Computed values

[r2SCAN+rVV10] initially bare rutile GeO2(110), after adsorbing 3.7 HF per nm², 1.07 nm² cell (remark: sensitive to the slab's thickness): initial mean Bader charge of surface Ge later bonded to 1 added F = 2.53 e, mean Bader charge of surface Ge bonded to 1 added F, after modification = 2.62 e, average backbond length to O before the modification for surface Ge bound to 1 of the added F (intact backbonds only) = 1.852 Å, mean d(Ge–O) of intact back bonds, post-modification, surface Ge with 1 added F = 1.903 Å
[PBE0-D3(BJ)/SMD//B3LYP-D4 with 12 explicit outer waters] acid dissociation [Mg(C2HO4)(H2O)4]⁺ ⇌ [Mg(C2O4)(H2O)4] + H⁺ in water, ligand, in any protonation state: oxalate (remark: the same calculation in ωB97M-V/SMD missed its lab check; the method's mean absolute error on like measurements is 2.2 log units): −log₁₀ K_a (T = 25 °C) = -1.1
[RPBE ΔSCF on r2SCAN+rVV10 geometries] bare Ru(0001), Co atom (bonded to 4 C and Co, and to 2 Ru of the surface; one of 2 alike) of intact adsorbed dicobalt hexacarbonyl tert-butylacetylene, coverage 0.63 per nm² (remark: its lab check passed, but had no case like this; partly dissociated, with a bond stretched by over 18%; its calibration, in a metal, may not carry over; less sure for a transition metal in a compound): Co 2p3/2 binding energy (referenced to the Fermi level, calibrated to one measured line) = 779.25 eV
[r²SCAN] rhombohedral LaAlO3 in R-3c, Cu on Al's site, charge +2, atom: O with 1 Cu at 1.90 Å, 1 Al at 1.99 Å and 4 La at 2.48 to 2.97 Å, 1.9 Å from the defect (remark: the ground state's spin is unsure): ground-state Bader charge of O = -1.25 e